First-principles data

PBEsol run on Mg3ZnS4 [Pm-3m], Al substituting for Zn, 1 in 4 (remark: doubtful) finished: substitution energy = -0.97 eV